DFT results

GGA-PBEsol gives In₃N₇Sc₄ (R3̄m) (ordered, space group R3̄m, 14% unlike pairs) a hole effective mass m_h* harmonically averaged over directions of 0.418 m0.

PBE+D4 predicts that α-lithium aluminate (R3̄m) (biaxial ε_∥ = +0.75%, (0001) plane) has a hole effective mass m_h* harmonically averaged over directions of 1.750 m0, a ΔE vs. the undeformed cell of 1.368 meV atom⁻¹ and a mean in-plane stress σ_∥ (positive = tensile) of 3.574 GPa.

GGA-PBEsol predicts that GaKO2 (P63/mmc) has a hole effective mass m_h* harmonically averaged over directions of 1.771 m0.

PW91 gives AlN₃Sc₂ (Imm2) a hole effective mass m_h* harmonically averaged over directions of 2.128 m0.

WC predicts that ordered Ge₂.₅Si₀.₅N₄ (I4̄) (biaxial ε_∥ = +2%, (001) plane) (remark: doubtful) has a hole effective mass m_h* harmonically averaged over directions of 1.458 m0.

GGA-PBEsol predicts that TiSiC2 (R3m) (+1% biaxial strain in the (0001) plane) has a hole effective mass m_h* harmonically averaged over directions of 1.368 m0, a ΔE vs. the undeformed cell of 2.823 meV atom⁻¹ and a mean in-plane stress σ_∥ (positive = tensile) of 3.899 GPa.

GGA-PBEsol predicts that CdS₃TeZn₃ (P3m1) (remark: doubtful: the gap is so narrow that the bands may be inverted) has a hole effective mass m_h* harmonically averaged over directions of 0.247 m0.

r²SCAN gives Hf₂O₆PbSr (I4̄2m) (remark: doubtful) a hole effective mass m_h* harmonically averaged over directions of 1.904 m0.

PBE+D3(BJ) gives Cd₃SeTe₂ (Imm2) a hole effective mass m_h* harmonically averaged over directions of 0.148 m0.

WC gives GeLi₂O₆W (P4/m) (remark: doubtful) a hole effective mass m_h* harmonically averaged over directions of 2.038 m0.

r²SCAN gives Cd₃InO₆Sc (R3m) a hole effective mass m_h* harmonically averaged over directions of 1.221 m0.

r²SCAN predicts that CaO₆PbZr₂ (Cmmm) has a hole effective mass m_h* harmonically averaged over directions of 0.534 m0.

GGA-PBEsol gives In₃O₆Sc (R3) (remark: doubtful) a hole effective mass m_h* harmonically averaged over directions of 2.019 m0.

r²SCAN gives AlBiO₃ (R3m) a hole effective mass m_h* harmonically averaged over directions of 1.389 m0.

DFT-LDA gives O₆Si₂Sn (C222) (remark: doubtful) a hole effective mass m_h* harmonically averaged over directions of 1.929 m0.

MS2 predicts that Mg6SeSTe4 (C222) (remark: doubtful) has a hole effective mass m_h* harmonically averaged over directions of 0.523 m0.

GGA-PBE gives cubic double perovskite Ba₂O₆ScTa a hole effective mass m_h* harmonically averaged over directions of 1.327 m0.

SCAN gives a freestanding sheet of antimony telluride a hole effective mass m_h* harmonically averaged over directions of 0.521 m0.

PBE+D3(BJ) predicts that Ag2PbSnSe4 (I-4) (+3.38% shear strain between [110] and [001]) (remark: doubtful) has a hole effective mass m_h* harmonically averaged over directions of 0.742 m0.

r²SCAN gives a freestanding sheet of ordered WS₀.₅Se₁.₅ (uniaxial strain ε_yy = +1%, y in-plane and ⊥ shortest lattice vector) a hole effective mass m_h* harmonically averaged over directions of 0.413 m0, a ΔE vs. the undeformed cell of 1.169 meV atom⁻¹ and a uniaxial stress (tension positive) of 1.247 N/m.

GGA-PBEsol gives GeLi₈O₆ (P6₃cm) (under uniaxial strain of -0.5% in the [11̄00] direction) a hole effective mass m_h* harmonically averaged over directions of 2.206 m0, a ΔE vs. the undeformed cell of 0.093 meV atom⁻¹ and a longitudinal stress in uniaxial tension (+) or compression (−) of -0.619 GPa.

r²SCAN predicts that ScAlO3 (R32) (remark: doubtful) has a hole effective mass m_h* harmonically averaged over directions of 1.738 m0.

r²SCAN gives BaSnZr2O6 (Pmm2) (+1% biaxial strain in the (001) plane) (remark: doubtful) a hole effective mass m_h* harmonically averaged over directions of 2.049 m0.

GGA-PBE predicts that Al4SbAs3 (Amm2) has a hole effective mass m_h* harmonically averaged over directions of 0.212 m0.

GGA-PBEsol gives Al₂In₃N₇Sc₂ (R3m) (under uniaxial strain of +1.5% in the [0001] direction) a hole effective mass m_h* harmonically averaged over directions of 0.583 m0, a ΔE vs. the undeformed cell of 2.844 meV atom⁻¹ and a longitudinal stress in uniaxial tension (+) or compression (−) of 5.730 GPa.

DFT-LDA gives tetragonal strontium titanate (remark: doubtful) a hole effective mass m_h* harmonically averaged over directions of 1.425 m0.

rVV10 predicts that ordered W₀.₅Mo₀.₅O₃ (P2₁/m) (biaxial ε_∥ = +1%, (001) plane) has a hole effective mass m_h* harmonically averaged over directions of 1.791 m0, a ΔE vs. the undeformed cell of 2.107 meV atom⁻¹ and a mean in-plane stress σ_∥ (positive = tensile) of 2.566 GPa.

GGA-PBE gives hafnium germanate (R3̄m) (lattice fixed to that of HfZrO₄) a hole effective mass m_h* harmonically averaged over directions of 1.026 m0.

GGA-PBEsol predicts that CdGeO₆SiZn (R3) (under uniaxial strain of +2% in the [0001] direction) (remark: doubtful) has a hole effective mass m_h* harmonically averaged over directions of 2.214 m0.

GLLB-SC predicts that Sn2GeSi7 (Cm) (-2% biaxial strain in the (010) plane) has a hole effective mass m_h* harmonically averaged over directions of 0.208 m0.

rSCAN gives S₂SeZn₃ (P3m1) (at a pressure of 6 GPa) a hole effective mass m_h* harmonically averaged over directions of 0.369 m0.

optB88-vdW predicts that BeS₂Zn (P3m1) has a hole effective mass m_h* harmonically averaged over directions of 0.555 m0, a Voigt–Reuss–Hill shear modulus of 38.23 GPa, a Hill-averaged Young's modulus of 98.08 GPa, a C11 of 124.9 GPa and a C12 of 50.32 GPa.